Calculations on an additional N atom in a-TaC (average of cells, highest saddle of the minimax percolating path) with r2SCAN (remark: a learned potential made the glass) yield a distance from N to the nearest host atom of 1.57 Å and a CN(N) of 3.3.
With r2SCAN, we obtain for an additional N atom in a-Ta50Si20N30 (arithmetic mean over the sampled cells, lowest-energy position) (remark: a learned potential made the glass) a distance from N to the nearest host atom of 1.92 Å and a CN(N) of 4.3.